Computed values

Crystal & Space group & Case & Method & Remark & Result & experimental value \\
\hline
Ba2ZrSnO6 & P4/mmm & neutral O vacancy (next to 2 Zr), 30-atom cell & GGA-PBEsol & doubtful: the moment doesn't fit the electron count, so bands are partly filled on this k-mesh & net spin moment of the cell 0.542 μB; largest spin moment on one atom 0.036 μB & - \\
(11$\bar{2}$0) hexagonal RhCu surface & P$\bar{6}$m2, #187 & 8.0 Å film & GGA-PBE & - & surface energy 1.83 J/m2 & - \\
inverse Heusler Mn2CoAl & F-43m & (110) surface, 8.0 Å film & SCAN & - & largest spin moment on one atom 3.755 μB & - \\
geikielite (magnesium titanium trioxide) & - & (11$\bar{2}$0) slab, 10.2 Å film & r2SCAN meta-GGA & - & theoretical smallest direct gap 3.264 eV & bulk MgTiO3 (geikielite, R-3): band gap 3.7 eV \\
TaMoN2 & P-3m1 & - & GGA-PBE & - & formation energy -0.68 eV/atom & - \\
Ga$_3$Te$_2$Se & - & 2D sheet & PET-MAD-S 1.6 (machine-learned potential) & - & formation energy -0.51 eV/atom & - \\
PbSn4SeTe4 & I4mm & (100) surface, 4.5 Å film & PET-MAD-S 1.6 (machine-learned potential) & - & surface energy 0.17 J/m2 & - \\
trigonal HfSnSSe$_3$ & P3m1, #156 & neutral Se-on-Sn antisite defect, 24-atom cell, from the pure elements & MACE-MPA-0+D3(BJ) (machine-learned potential) & - & formation energy 1.91 eV & - \\
(110) tetragonal ZrTiN$_2$ surface & P4/mmm, #123 & 8.8 Å film & DFT-LDA & - & density of states within about 0.2 eV of the Fermi level 0.438 states/eV per atom & - \\
La$_2$N$_2$IBr & - & 2D sheet & optB86b-vdW & doubtful & electron affinity 4.61 eV & - \\
(100) monoclinic YSc$_5$N$_6$ surface & C2/m, #12 & 14.6 Å film & PET-OMAD-S (machine-learned potential) & - & surface energy 2.94 J/m2 & - \\
LiNbO3-type lithium metatantalate & - & - & GGA-PBE & - & static dielectric constant 43.1 & static permittivity 45 (single crystal) \\
(111) cubic cobalt metal surface & Fm$\bar{3}$m, #225 & 4.1 Å film & DFT-LDA & doubtful: it includes the strain energy of another functional's geometry & surface energy 2.56 J/m2 & Co (Fm-3m): mean surface energy 2.282 J/m² (high temperature, near melting point) \\
tetragonal sodium tetrafluoroaurate(III) & I4/mcm, #140 & neutral F self-interstitial, 24-atom cell, from the pure elements & GGA-PBEsol & - & formation energy 0.57 eV & - \\
monoclinic PdNiSi$_2$ & P2$_1$/m, #11 & neutral vacancy on the Pd sublattice, 32-atom cell & GGA-PBE & - & density of states within about 0.4 eV of the Fermi level 0.329 states/eV per atom & - \\
Cu2AlGaSe4 & I-4 & neutral Ga-on-Al antisite, 40-atom cell & GGA-PBE & - & mean outward shift of the defect site's first shell of neighbours 0.032 Å; largest shift of a host atom 0.033 Å & - \\
rhombohedral magnesium indium selenide & R$\bar{3}$m, #166 & 2D sheet, 1 layer & PBE+D3(BJ) & - & mean distance to the nearest neighbour 2.583 Å; height between the outermost atoms 10.20 Å; lattice constant a 4.067 Å & - \\
Bi3SbTe6 & Cm & - & rev-vdW-DF2 & - & theoretical smallest direct gap 0.184 eV & - \\
(100) monoclinic RuCoSi$_2$ surface & P2$_1$, #4 & 13.8 Å film & GGA-PBE & - & surface energy 2.34 J/m2 & - \\
monoclinic Bi$_2$InSbTe$_3$Se$_3$ & Cm, #8 & 2D sheet, 1 layer & DFT-LDA & doubtful & electron affinity 4.95 eV & - \\
TiSi2TaC4 & P3m1 & Pb substituting for Ti, 1 in 4 & GGA-PBE & - & lattice constant a 3.233 Å; lattice constant c 11.00 Å; mean distance from the doped site to its 4 nearest neighbours 2.238 Å; change in volume per atom 2.195 % & - \\
MoWO6 & P4mm & neutral Mo-on-W antisite, 32-atom cell & r2SCAN meta-GGA & - & mean outward shift of the defect site's first shell of neighbours -0.009 Å; largest shift of a host atom 0.019 Å & - \\
(11$\bar{2}$0) rhombohedral Al$_2$NP surface & R3m, #160 & 5.2 Å film & GGA-PBE & - & electron affinity 4.36 eV & - \\
beta-lithium orthophosphate & - & Na at the Li position (site 1 of 2), 1 in 12 & PBE0@PBE & - & theoretical widest gap near the Fermi level 8.287 eV; theoretical gap between filled and empty levels 8.287 eV & undoped Li3PO4 (γ, Pnma): band gap 8.0 eV (single crystal) \\
ZnGeN2 & P3m1 & Sb substituting for Ge, 1 in 9 & r2SCAN meta-GGA & - & substitution energy 2.41 eV & - \\
(110) tetragonal titanium orthosilicate surface & I4$_1$md, #109 & 4.4 Å film & GGA-PBE & - & electron affinity 4.68 eV & - \\
SnGe3 & R3m & As substituting for Ge (next to 1 Ge and 3 Sn), 1 in 21 & r2SCAN meta-GGA & doubtful & density of states within about 0.4 eV of the Fermi level 0.130 states/eV per atom & - \\
(100) tetragonal TiBrCl surface & P4/nmm, #129 & 9.2 Å film & GGA-PBE & - & ionization energy 3.64 eV & - \\
monoclinic HfZrCl$_8$ & P2, #3 & - & GGA-PBE & doubtful & mean electron effective mass 7.58 m_e & - \\
NaTlGeF6 & F-43m & - & GGA-PBEsol & doubtful & mean electron effective mass 1.77 m_e & - \\
orthorhombic WHfO$_4$ & Pmmm, #47 & - & optB86b-vdW & - & density of states within about 0.4 eV of the Fermi level 0.495 states/eV per atom & - \\
Mo2SSe2Te & P21/m & sheet, 2 layers & r2SCAN+D3(BJ) & - & cleavage energy 0.42 J/m2 & - \\